r2SCAN predicts that stibnite (Sb₂S₃) (remark: without LO-TO splitting) has a highest phonon wavenumber at q = 0 (without LO–TO splitting) of 347 cm-1.
r²SCAN+rVV10 predicts that NaBe2(BO3)F2 (space group R-3c) (remark: without LO-TO splitting) has a highest phonon wavenumber at q = 0 (without LO–TO splitting) of 1310 cm-1.
PBEsol gives LiCdInS₂ (space group No. 160) (remark: without LO-TO splitting) a highest phonon wavenumber at q = 0 (without LO–TO splitting) of 297 cm-1.
r²SCAN+rVV10 predicts that K2PdAs2 (space group Cmcm) (remark: without LO-TO splitting) has a highest phonon wavenumber at q = 0 (without LO–TO splitting) of 287 cm-1.
r2SCAN predicts that K₂(N₃)I (space group No. 127) (remark: without LO-TO splitting) has a highest phonon wavenumber at q = 0 (without LO–TO splitting) of 2116 cm-1.
r2SCAN predicts that VO(PO₄) (space group No. 62) (remark: without LO-TO splitting) has a highest phonon wavenumber at q = 0 (without LO–TO splitting) of 1185 cm-1.
r²SCAN+rVV10 gives Ca₂CdSb₂ (space group No. 36) (remark: without LO-TO splitting) a highest phonon wavenumber at q = 0 (without LO–TO splitting) of 235 cm-1.
r2SCAN predicts that PbLuCuSe₂S (space group No. 62) (remark: without LO-TO splitting) has a highest phonon wavenumber at q = 0 (without LO–TO splitting) of 287 cm-1.
r2SCAN predicts that Ca₂PF (space group No. 59) (remark: without LO-TO splitting) has a highest phonon wavenumber at q = 0 (without LO–TO splitting) of 346 cm-1.
r²SCAN+D4 predicts that ScSeCl (space group Pmmn) (remark: without LO-TO splitting) has a highest phonon wavenumber at q = 0 (without LO–TO splitting) of 323 cm-1.
r²SCAN+rVV10 predicts that Na₂PdCl₄ (space group No. 123) (remark: without LO-TO splitting) has a highest phonon wavenumber at q = 0 (without LO–TO splitting) of 344 cm-1.
r2SCAN gives Lu₂Zr₃O₉ (space group No. 1) (remark: without LO-TO splitting) a highest phonon wavenumber at q = 0 (without LO–TO splitting) of 765 cm-1.
PBEsol gives HoBiCd₂O₆ (space group No. 146) (remark: without LO-TO splitting) a highest phonon wavenumber at q = 0 (without LO–TO splitting) of 622 cm-1.
r²SCAN+rVV10 predicts that Ti(SeO3)(SeO4) (space group P3) (remark: without LO-TO splitting) has a highest phonon wavenumber at q = 0 (without LO–TO splitting) of 976 cm-1.
r2SCAN gives LiScSe₂ (space group No. 156) (remark: without LO-TO splitting) a highest phonon wavenumber at q = 0 (without LO–TO splitting) of 377 cm-1.
HSE06 predicts that BeP₂ (space group No. 141) (remark: without LO-TO splitting) has a highest phonon wavenumber at q = 0 (without LO–TO splitting) of 706 cm-1.